DFT results

Crystal	Symmetry	System	experiment	Method	Remark	Result
orthorhombic Bi₂CoIrSe₂	P2₁2₁2₁	(001) surface plane	-	RPBE	-	ΔE_H (RPBE) 0.00 eV
trigonal Cs₁₇Pr₁₈AgS₃₆	P3m1	-	-	HSEsol	4f moments left out	magnetic moment 0.00 μB/atom
ScMg5	P3m1	-	-	r2SCAN	-	E_form 0.00 eV atom⁻¹
CdSnO2(OH)2	C2/m	-	-	HSE06	-	computed band-gap energy 3.54 eV
monoclinic VWAs₄	C2/m	-	-	OFR2	-	atomic volume 16.3 Å³ per atom
α-tantalum	-	-	bulk modulus = 196.3 GPa (bcc, polycrystal, 298 K)	r2SCAN	-	K_0 203 GPa
Gd2UO6	P-3m1	-	-	HSE06	-	maximum magnetic moment on an individual atom 6.87 Bohr magnetons; saturation magnetization 0.00 T; ferromagnetic stabilization energy relative to the lowest competing magnetic order -2 meV per magnetic atom
PtGe4	Ccce	(010) surface	-	RPBE	on (010), next to Ge	dissociation barrier of adsorbed O₂ (RPBE) 0.09 eV; E_ads(dissociated O₂, adjacent fragments, RPBE) -3.93 eV